Simulation summary

We ran MACE-MPA-0 (machine-learned potential) on a (010) slab of PdHfSi (space group P2₁/m) (7.8-Å-thick slab) and found that its surface energy is 2.1 J/m².
When the (100) surface of Sr3BiS4 (space group I4/mmm) (15.0 Å film) is calculated with PBEsol, the surface energy is 0.4 J/m².
We ran HSEsol on a (100) slab of HfPTe (space group Immm) (10.8-Å-thick slab) (remark: doubtful: it includes the strain energy of another functional's geometry) and found that its surface energy is 1.3 J/m².
We ran HSE06 on the (10-10) surface of Ni3Cu2Ga (space group P-3m1) (10.3 Å film) (remark: doubtful: it includes the strain energy of another functional's geometry) and found that its surface energy is 1.9 J/m².
When a (100) slab of Ru₅V₃ (space group Pbam) (13.0-Å-thick slab) is calculated with r2SCAN+SOC, the surface energy is 3.2 J/m².
We ran PBEsol on the (110) surface of Ta2W2VC5 (space group I4/mmm) (6.5 Å film) and found that its surface energy is 1.6 J/m².
When a (110) slab of Mo₃Nb (space group Fm-3m) (11.2-Å-thick slab) is calculated with HSE06 (remark: doubtful: it includes the strain energy of another functional's geometry), the surface energy is 3.1 J/m².
When a (110) slab of Al₄Fe₅W (space group P4/mmm) (8.1-Å-thick slab) is calculated with EAM (force field), the surface energy is 1.6 J/m².
When a (001) slab of Au₃Pd₈ (space group C2/m) (9.7-Å-thick slab) is calculated with MACE-MPA-0 (machine-learned potential), the surface energy is 1.4 J/m².
We ran PBEsol on a (0001) slab of tellurium (space group P3₁21) (4.0-Å-thick slab) and found that its surface energy is 0.6 J/m².
When a (100) slab of PtBaSi₃ (space group I4mm) (11.0-Å-thick slab) is calculated with GAM (remark: doubtful: it includes the strain energy of another functional's geometry), the surface energy is 0.7 J/m².
When a (010) slab of Cu₃AgRu₂ (space group Amm2) (5.0-Å-thick slab) is calculated with PBEsol, the surface energy is 1.7 J/m².